Simulation summary

When Zr on Si's site next to interstitial O in alpha-quartz SiO2 (P3221) (net spin 1 μB at charge +1 and 0 μB at charge 0) is calculated with DD-r2SCAN (remark: it has rearranged away from the named sites; such values missed their lab check), the vertical photoluminescence energy for electron capture at charge +1 is 4.09 eV, the vertical optical ionization energy, electron to the conduction band, initial charge state 0 is 9.39 eV, the Eem for hole capture at q = 0 (vertical, if radiative) is 1.19 eV and the vertical absorption energy for exciting a valence band electron to the defect at charge +1 is 6.49 eV.
When a vacancy of Hf next to interstitial H in monoclinic HfO2 (P21/c) (net spin 1 μB at charge 0 and 0 μB at charge -1) is calculated with HSE06 (remark: such energies were too low in their lab check), the vertical photoluminescence energy for electron capture at charge 0 is 2.37 eV and the vertical optical ionization energy, electron to the conduction band, initial charge state -1 is 5.39 eV.